Computed values

We ran v2-sregTM on a (11-20)-oriented surface of Rb2MgFeH6 [P-3m1] (11.9 Å thick film) and found that its ionization energy is 2.58 eV. We ran LDA on Pb2FeNbO6 [Fm-3m] and found that its density of states within about 0.4 eV of the Fermi level is 0.247 states/eV per atom, its spin polarisation near the Fermi level is -8.78 % and its largest spin moment on one atom is 3.681 μB. In the lab, PbFe0.5Nb0.5O3 (alloy, rhombohedral perovskite, R3) shows an ordered moment of 0.8 μB (polycrystal, for Fe, 77 K, neutron diffraction). When a (001)-oriented surface of FeB-type zirconium monogermanide (5.4 Å thick film) is calculated with HSEsol, the work function is 4.10 eV. We ran HSE06 on Cu(i)[0] in Ga6NP5 [C222] (24 atoms per supercell, pure elements as reference) (remark: doubtful: it includes the strain energy of another functional's geometry) and found that its defect formation energy is 2.14 eV. We ran rSCAN on Si5GeC2Sn2 [Cm] (remark: doubtful: it includes the strain energy of another functional's geometry) and found that its energy of formation is 0.24 eV/atom. When the (010) surface of In2MnNiO6 [P21/c] (5.3 Å film) is calculated with r2SCAN+rVV10, the surface energy is 1.75 J/m2. We ran r2SCAN on Zn(Al) (site 2 of 3) in GaAl5Sb6 [Pmm2] (substituted fraction x = 1/10) and found that its lattice constant a is 4.356 Å, its lattice constant b is 13.13 Å, its lattice constant c is 6.145 Å, its mean distance from the doped site to its 4 nearest neighbours is 2.634 Å and its change in volume per atom is -0.537 %. We ran r2SCAN+rVV10 on Pb(Sn) in Ca6Sn2O [Fm-3m] (substituted fraction x = 1/8) and found that its calculated widest gap near the Fermi level is 0.434 eV and its calculated gap between filled and empty levels is 0.434 eV. We ran LDA on Ba(La) in lanthanum tantalate [Cmc21] (substituted fraction x = 1/4) and found that its net spin moment of the cell is 0.999 μB and its largest spin moment on one atom is 0.326 μB. When RbAgAu2Se2 [C2/m] is calculated with PBEsol, the volume is 28.6 Å³/atom. We ran PBEsol on Ag2In4BiSbTe4 [C222] and found that its volume is 34.1 Å³/atom. When ScFeIrRh [F-43m] is calculated with BLYP (remark: doubtful: it includes the strain energy of another functional's geometry), the energy of formation is -0.54 eV/atom. We ran HSE06 on Ge substituting for In (site 2 of 4) in In4AlP2As3 [P1] (1 in 12) and found that its calculated widest gap near the Fermi level is 0.705 eV and its calculated gap between filled and empty levels is 0.000 eV. When a (100)-oriented surface of V3Mo [Immm] (9.0 Å thick film) is calculated with SOGGA, the work function is 3.93 eV. When Li6AgPdGa4Al6 [P-62m] is calculated with PET-MAD-S 1.6 (machine-learned potential), the bulk modulus is 63 GPa. When a (100)-oriented surface of Ba2CrO3F [P4/nmm] (7.9 Å thick film) is calculated with PBEsol, the surface energy is 0.83 J/m2. When Sc(In) (site 1 of 2) in ε-indium monoselenide [P-6m2] (substituted fraction x = 1/16) is calculated with vdW-DF3-opt1, the calculated gap between filled and empty levels is 0.102 eV. We ran HSE03 on K4ZnAs2 [R-3m] and found that its calculated band gap is 1.27 eV. We ran PBEsol on Co6HfSi4 [P-6m2] and found that its reflectance at 589 nm is 49.98 %, its refractive index at 589 nm is 2.772, its extinction coefficient at 589 nm is 2.817, its refractive index at 193 nm is 2.217 and its extinction coefficient at 193 nm is 2.218. When As(In)[0] (site 3 of 4) in In8P7As [Pmmm] (32-atom supercell) is calculated with r2SCAN, the mean outward shift of the defect site's first shell of neighbours is -0.093 Å and the largest shift of a host atom is 0.177 Å. When Re substituting for S (site 1 of 3) in Cu2C3S3 [P-1] (1 in 12) is calculated with PBEsol, the substitution energy is 4.49 eV. When V4Pt5Pd [P4/mmm] is calculated with r2SCAN, the density of states within about 0.4 eV of the Fermi level is 0.746 states/eV per atom. When Zn(Fe) (site 3 of 4) in Fe7Co5Pd2 [P4/mmm] (7.14% Zn substitution) is calculated with PBEsol, the density of states within about 0.4 eV of the Fermi level is 0.795 states/eV per atom, the spin polarisation near the Fermi level is -59.45 %, the net spin moment of the cell is 53.88 μB and the largest spin moment on one atom is 2.888 μB. When Ag substituting for Pt in PtNi3CuAl3 [P4mm] (1 in 4) is calculated with LDA, the density of states within about 0.4 eV of the Fermi level is 0.411 states/eV per atom. When Mo(Ag) in hcp silver (substituted fraction x = 1/36) is calculated with PBEsol, the substitution energy is 2.66 eV. When Be substituting for Zn in wurtzite ZnSe [P63mc] (1 in 24) is calculated with r2SCAN, the lattice constant a is 3.984 Å, the lattice constant c is 6.548 Å, the mean distance from the doped site to its 4 nearest neighbours is 2.281 Å and the change in volume per atom is -1.115 %. We ran HSE06 on Cs2AgIrCl6 [Fm-3m] and found that its volume is 27.4 Å³/atom. When Pd substituting for Pt in PtIn6 [P4/mmm] (1 in 4) is calculated with LDA, the substitution energy is 0.03 eV. When MgCN2 [P63/mmc] is calculated with PET-OMAD-S (machine-learned potential), the volume is 10.8 Å³/atom. When a (11-20)-oriented surface of Sc4SnBiN2 [P-6m2] (8.3 Å thick film) is calculated with HSE12s, the calculated band gap is 0.00 eV. When a (010)-oriented surface of Ir2Rh3 [P21/m] (3.8 Å thick film) is calculated with TM, the work function is 5.38 eV. When V substituting for Ti in Li2Ag2TiS4 [I-42m] (1 in 4) is calculated with r2SCAN+D3(BJ)-ATM, the net spin moment of the cell is 1 μB and the largest spin moment on one atom is 0.965 μB.